Computed values

* Cr on Mo's site beside O on S's site in free-standing monolayer 2H-MoS2: rev-vdW-DF2 (remark: its spin or shape changed in this method; such values missed their lab check) trap level Et − Ev (0/-) 1.76 eV, trap depth Ec − Et (0/-) -0.03 eV, (0/-1) charge transition level relative to the vacuum level -4.40 eV
* methylated amorphous SiO₂ with 2.8 Si-CH₃/nm² and 1.4 OH/nm² (model of SiOCH), reaction C-H* + RuO4 → C-(RuO4·H)* at a full inhibitor layer of butyltrihydroxysilane (bound by Si(nBu)(OH)3 → SiC4H11O3* + H*; 2.8 per nm²), 1.45 nm² cell, gas at 10 Pa: transition-state theory on HSE06-D3(BJ)//r2SCAN+rVV10 (remark: not checked against measurements; an unconfirmed saddle; one patch of a glass that a learned potential made; the slab may have a lower form; with estimated vibrations) log10 of the net turnover frequency in s⁻¹ at 150 °C, neglecting competing reactions -10.7, log10 of the net turnover frequency in s⁻¹ at 250 °C, neglecting competing reactions -8.7, log10 of the net turnover frequency in s⁻¹ at 350 °C, neglecting competing reactions -7.2
* aqueous cleavage of the Si-O bond of Si(OH)-O at a bridgehead of the cage Si(OSiH2O)3SiH (a cluster model of SiO2) by HF with H3O⁺, 3 further explicit waters, etchant at 1 mol/L, its parts already together, associative path: r2SCAN-D4/SMD//B3LYP-D4 (remark: this method missed its lab check) activation free energy at 25 °C (largest rise from the reactants or any earlier minimum) 69.0 kJ/mol, lg(k/s⁻¹) per bond from Eyring theory at 25 °C and c(preassociated etchant) = 1 mol/L 0.7
* indium gallium oxide (amorphous, 1 In per 1 Ga), O atom (bonded to 2 In and 2 Ga; 3.58 Å from the defect) at an O vacancy (charge 0; the missing O was bonded to 3 In and 1 Ga; nearest metals Ga at 1.7 Å, In at 2.0 Å, In at 2.5 Å, In at 2.7 Å and In at 3.2 Å): DFT-r2SCAN (remark: not checked against measurements; a learned potential made the glass; it may ionize in a larger cell; with the core hole its sign may differ) ΔEB(O 1s, initial state) with respect to the pristine-film O average -0.26 eV, initial-state O 1s core-level shift (CLS) from the same atom's binding energy in the pristine structure -0.09 eV